{"formula": "the second transition state in the aqueous cleavage of the Ga-As bond of Ga(OH)2(H2O)-AsH2 (a cluster model of GaAs) by HF", "case": "4 further explicit waters, etchant at 1 mol/L, a path on which the metal first binds the new group; at this point: H transfer", "xc": "ωB97M-V/SMD//B3LYP-D4", "Ga–As(leaving group) Wiberg bond index": 0.80, "partial charge on the central Ga from IAO population analysis [e]": 1.19, "q_IAO(leaving As) [e]": 0.15}